DFT-r2SCAN predicts that Ca3CuIrO6(11-1) in No. 15 (terminated by Ca over CaO2) has a mean surface energy γ of 1.00 J/m2 and a mean direction-averaged surface stress (tensile positive) of 0.7 N/m.
DFT-r2SCAN gives CaLaN2Rh2(101) in No. 115 (terminated by Rh over Ca and, on the other side, terminated by La over RhN2) a mean surface energy γ of 1.38 J/m2 and a mean direction-averaged surface stress (tensile positive) of 1.5 N/m.
DFT-r2SCAN gives Cd2GeP4Sn(101) in No. 82 (terminated by half a plane of P over Cd, P and Sn and, on the other side, terminated by half a plane of P over Cd) a mean surface energy γ of 0.81 J/m2, an occupied surface-state energy relative to the VBM of 0.20 eV, an energy separation of unfilled surface states below the conduction-band bottom of 0.37 eV and a mean direction-averaged surface stress (tensile positive) of 1.3 N/m.
DFT-r2SCAN gives Au4La3Zn4(001) in No. 71 (terminated by La over 2 Zn and, on the other side, terminated by LaAu2 over La) a mean surface energy γ of 1.04 J/m2 and a mean direction-averaged surface stress (tensile positive) of 0.6 N/m.
r²SCAN+U predicts that Cs2F6KTi(001) in No. 71 (terminated by KTiF4 over F and, on the other side, terminated by F over 2 Cs) has a mean surface energy γ of 0.42 J/m2 and a mean direction-averaged surface stress (tensile positive) of 0.4 N/m.
DFT-r2SCAN predicts that BaMo6S8(10-11) in No. 148 (terminated by Ba over S and, on the other side, terminated by S over Mo) has a mean surface energy γ of 0.61 J/m2 and a mean direction-averaged surface stress (tensile positive) of 0.1 N/m.
DFT-r2SCAN gives CuGePS(0001) in No. 160 (terminated by Cu over S and, on the other side, terminated by P over Ge) a mean surface energy γ of 0.54 J/m2 and a mean direction-averaged surface stress (tensile positive) of -0.5 N/m.
DFT-r2SCAN predicts that In3Ni2Y3(11-20) in No. 189 (terminated by 2 Y over In and, on the other side, terminated by Y over 2 Ni) has a mean surface energy γ of 1.27 J/m2 and a mean direction-averaged surface stress (tensile positive) of 0.8 N/m.
DFT-r2SCAN predicts that pyrochlore lutetium stannate(331) (terminated by O over O and Lu3SnO4 and, on the other side, terminated by 2 O over O) has a mean surface energy γ of 1.56 J/m2 and a mean direction-averaged surface stress (tensile positive) of 2.4 N/m.
DFT-r2SCAN predicts that the (021) surface of Co6GaAl5 in Cmmm (ending in half a plane of Co over Ga and, on the other side, ending in half a plane of Co over Al, Co, Al, Co, Al, Co, Al, Co and Al) has a mean surface energy γ of 2.60 J/m2 and a mean direction-averaged surface stress (tensile positive) of 1.9 N/m.
DFT-r2SCAN predicts that Eu2IrLiO6(011) in No. 14 (terminated by O over Eu and, on the other side, terminated by 2 Li over O) has a mean surface energy γ of 1.01 J/m2 and a mean direction-averaged surface stress (tensile positive) of -0.1 N/m.
DFT-r2SCAN predicts that HfPd4Sb4Ti2(101) in No. 121 (terminated by Sb over Pd and, on the other side, terminated by Pd over TiSb) has a mean surface energy γ of 1.30 J/m2 and a mean direction-averaged surface stress (tensile positive) of 1.3 N/m.
DFT-r2SCAN gives Ge3Hf5(0001) in No. 193 (terminated by Hf3Ge3 over 2 Hf and, on the other side, terminated by 2 Hf over Hf3Ge3) a mean surface energy γ of 1.90 J/m2 and a mean direction-averaged surface stress (tensile positive) of 2.2 N/m.
r²SCAN+U predicts that the (100) surface of Sr2Co(PO4)2 in P21/c (ending in SrO over O and, on the other side, ending in O over Sr) has a mean surface energy γ of 0.75 J/m2, an occupied surface-state energy relative to the VBM of 0.19 eV, an energy separation of unfilled surface states below the conduction-band bottom of 0.20 eV and a mean direction-averaged surface stress (tensile positive) of -0.2 N/m.
DFT-r2SCAN predicts that GeHfV(101) in No. 139 (terminated by half a plane of Hf over V and, on the other side, terminated by half a plane of Hf over Ge) has a mean surface energy γ of 2.61 J/m2 and a mean direction-averaged surface stress (tensile positive) of 1.6 N/m.
DFT-r2SCAN predicts that NASICON-type Mo2O12P3Sr(01-12) (terminated by Sr over O and, on the other side, terminated by O over PO2) has a mean surface energy γ of 1.02 J/m2 and a mean direction-averaged surface stress (tensile positive) of -0.2 N/m.
DFT-r2SCAN predicts that the (100) surface of NiPt8 in I4/mmm (ending in 3 Pt over 3 Pt and, on the other side, ending in NiPt2 over 3 Pt) has a mean surface energy γ of 2.05 J/m2 and a mean direction-averaged surface stress (tensile positive) of 1.2 N/m.
DFT-r2SCAN predicts that trititanium pentaoxide(001) in No. 12 (terminated by O over TiO and, on the other side, terminated by TiO over O) has a mean surface energy γ of 1.03 J/m2 and a mean direction-averaged surface stress (tensile positive) of 0.4 N/m.
DFT-r2SCAN predicts that EuRu2Si2(001) in No. 139 (terminated by Eu over Si and, on the other side, terminated by Si over 2 Ru) has a mean surface energy γ of 1.36 J/m2 and a mean direction-averaged surface stress (tensile positive) of -0.1 N/m.
DFT-r2SCAN gives FeIr3(100) in No. 221 (terminated by 2 Ir over FeIr and, on the other side, terminated by FeIr over 2 Ir) a mean surface energy γ of 2.97 J/m2 and a mean direction-averaged surface stress (tensile positive) of 3.3 N/m.
DFT-r2SCAN predicts that AlB2-type vanadium diboride(0001) in No. 191 (terminated by V over 2 B and, on the other side, terminated by 2 B over V) has a mean surface energy γ of 3.49 J/m2 and a mean direction-averaged surface stress (tensile positive) of 2.7 N/m.
DFT-r2SCAN predicts that La3Mn4Sn4(001) in No. 71 (terminated by LaSn2 over La and, on the other side, terminated by La over 2 Mn) has a mean surface energy γ of 1.13 J/m2 and a mean direction-averaged surface stress (tensile positive) of 1.1 N/m.
DFT-r2SCAN gives CuPt2S4(10-1) in No. 10 (terminated by Cu over 2 S and, on the other side, terminated by S over Pt2S2) a mean surface energy γ of 0.78 J/m2 and a mean direction-averaged surface stress (tensile positive) of -0.6 N/m.
DFT-r2SCAN gives NOTi2(001) in No. 123 (terminated by TiO over TiN and, on the other side, terminated by TiN over TiO) a mean surface energy γ of 1.29 J/m2 and a mean direction-averaged surface stress (tensile positive) of 5.5 N/m.
DFT-r2SCAN gives AgGaGeO4(112) in No. 82 (terminated by half a plane of O over AgGaGe and, on the other side, terminated by half a plane of O over 2 O and AgGaGe) a mean surface energy γ of 1.00 J/m2, an occupied surface-state energy relative to the VBM of 0.40 eV and a mean direction-averaged surface stress (tensile positive) of -0.2 N/m.
DFT-r2SCAN gives ordered W0.75Mo0.25(111) in No. 225 (terminated by Mo over W and, on the other side, terminated by W over W and W) a mean surface energy γ of 3.63 J/m2 and a mean direction-averaged surface stress (tensile positive) of 2.2 N/m.
DFT-r2SCAN predicts that GaPt2SbTi2(101) in No. 122 (terminated by Pt over TiSb, Pt and TiGa and, on the other side, terminated by TiSb over Pt and TiGa) has a mean surface energy γ of 1.83 J/m2, an occupied surface-state energy relative to the VBM of 0.23 eV, an energy separation of unfilled surface states below the conduction-band bottom of 0.45 eV and a mean direction-averaged surface stress (tensile positive) of 2.0 N/m.
DFT-r2SCAN gives the (010) surface of NdP5 in P21/m (ending in P over P, P and P and, on the other side, ending in NdP over P) a mean surface energy γ of 0.91 J/m2, an energy separation of unfilled surface states below the conduction-band bottom of 0.12 eV and a mean direction-averaged surface stress (tensile positive) of 1.3 N/m.
DFT-r2SCAN gives CuAu-ordered In0.5Ga0.5P(100) (terminated by InP over GaP and, on the other side, terminated by GaP over InP) a mean surface energy γ of 0.77 J/m2, an energy separation of unfilled surface states below the conduction-band bottom of 0.23 eV and a mean direction-averaged surface stress (tensile positive) of 0.5 N/m.
DFT-r2SCAN gives Cu2LuO4(111) in No. 15 (terminated by O over LuO and, on the other side, terminated by O over Cu) a mean surface energy γ of 1.40 J/m2, an occupied surface-state energy relative to the VBM of 0.16 eV and a mean direction-averaged surface stress (tensile positive) of 1.1 N/m.
DFT-r2SCAN predicts that the (100) surface of Sc4MgRh5 in P4/mmm (ending in Sc4Mg over 5 Rh and, on the other side, ending in 5 Rh over Sc4Mg) has a mean surface energy γ of 2.33 J/m2 and a mean direction-averaged surface stress (tensile positive) of 0.6 N/m.
DFT-r2SCAN predicts that Mg3OSc6(10-11) in No. 166 (terminated by O over ScMg2 and, on the other side, terminated by ScMg2 over 2 Sc) has a mean surface energy γ of 0.97 J/m2 and a mean direction-averaged surface stress (tensile positive) of 0.0 N/m.